DFT results

Compound & Space group & Theory & Remark & Result \\
\hline
Fe$_{2}$PdMn & No. 156 & PET-OMat-S (machine-learned potential) & not the ground state & elastic stiffness constant C$_{44}$ 48.03 GPa; isotropic Poisson ratio (VRH) 0.229; polycrystalline P-wave velocity 4.467 km/s; v$_{t}$ (polycrystal) 2.648 km/s; θ$_{D}$ from elastic constants 377.4 K \\
BaCd$_{2}$PAs & No. 99 & GGA-PBE & - & elastic stiffness constant C$_{44}$ -2.32 GPa \\
Ga$_{3}$AlN$_{4}$ & No. 156 & MACE-MPA-0 (machine-learned potential) & - & elastic stiffness constant C$_{44}$ 85.57 GPa; isotropic Poisson ratio (VRH) 0.237; Vickers hardness predicted by an empirical model 15.46 GPa; polycrystalline P-wave velocity 7.485 km/s; v$_{t}$ (polycrystal) 4.395 km/s; θ$_{D}$ from elastic constants 643.7 K \\
TaCo$_{2}$Al & No. 123 & SevenNet-l3i5 (machine-learned potential) & doubtful: it relaxed to a cell whose proportions differ from the given one's by over 8% & elastic stiffness constant C$_{44}$ 96.12 GPa; isotropic Poisson ratio (VRH) 0.372; polycrystalline P-wave velocity 5.096 km/s; v$_{t}$ (polycrystal) 2.300 km/s; θ$_{D}$ from elastic constants 328.7 K \\
Ga5InAs6 & P3m1 & PET-OMat-S (machine-learned potential) & - & elastic stiffness constant C$_{44}$ 30.50 GPa \\
Bi$_{2}$InGaO$_{6}$ & No. 146 & MACE-MPA-0 (machine-learned potential) & - & elastic stiffness constant C$_{44}$ 38.42 GPa; isotropic Poisson ratio (VRH) 0.355; polycrystalline P-wave velocity 4.783 km/s; v$_{t}$ (polycrystal) 2.267 km/s; θ$_{D}$ from elastic constants 313.3 K \\
ScBi$_{2}$AlO$_{6}$ & No. 146 & MACE-MPA-0 (machine-learned potential) & - & elastic stiffness constant C$_{44}$ 32.66 GPa; isotropic Poisson ratio (VRH) 0.232; polycrystalline P-wave velocity 3.485 km/s; v$_{t}$ (polycrystal) 2.059 km/s; θ$_{D}$ from elastic constants 276.3 K \\
Al$_{5}$P$_{3}$As$_{2}$ & No. 119 & GFN1-xTB (tight binding) & - & elastic stiffness constant C$_{44}$ 45.02 GPa; isotropic Poisson ratio (VRH) 0.286; Vickers hardness predicted by an empirical model 5.192 GPa; polycrystalline P-wave velocity 6.266 km/s; v$_{t}$ (polycrystal) 3.430 km/s; θ$_{D}$ from elastic constants 409.8 K \\
CdInAlO4 & R3m & SevenNet-l3i5 (machine-learned potential) & - & elastic stiffness constant C$_{44}$ 26.84 GPa; isotropic Poisson ratio (VRH) 0.380; polycrystalline P-wave velocity 5.853 km/s; v$_{t}$ (polycrystal) 2.577 km/s; θ$_{D}$ from elastic constants 371.0 K \\
fluorite-type PtGa$_{2}$ & - & GGA-PBE & - & elastic stiffness constant C$_{44}$ 27.51 GPa \\
Ti$_{2}$Rh$_{5}$Ni$_{2}$Al$_{5}$ & No. 99 & SevenNet-l3i5 (machine-learned potential) & - & elastic stiffness constant C$_{44}$ 74.77 GPa \\
Bi2RuFeO6 & R3 & PET-OMat-S (machine-learned potential) & - & elastic stiffness constant C$_{44}$ 36.34 GPa \\
InAl$_{3}$O$_{6}$ & No. 146 & MACE-MPA-0 (machine-learned potential) & - & elastic stiffness constant C$_{44}$ 98.89 GPa; isotropic Poisson ratio (VRH) 0.272; polycrystalline P-wave velocity 8.345 km/s; v$_{t}$ (polycrystal) 4.672 km/s; θ$_{D}$ from elastic constants 725.9 K \\
MgMnO$_{2}$ & No. 156 & rigid-ion Morse (force field) & - & elastic stiffness constant C$_{44}$ 18.86 GPa \\
Mg3SeTe2 & P3m1 & PET-MAD-S 1.6 (machine-learned potential) & - & elastic stiffness constant C$_{44}$ 12.53 GPa; isotropic Poisson ratio (VRH) 0.332; polycrystalline P-wave velocity 4.014 km/s; v$_{t}$ (polycrystal) 2.015 km/s; θ$_{D}$ from elastic constants 213.9 K \\
CrMnZnAl$_{9}$ & No. 187 & SevenNet-0 (machine-learned potential) & - & elastic stiffness constant C$_{44}$ 14.18 GPa \\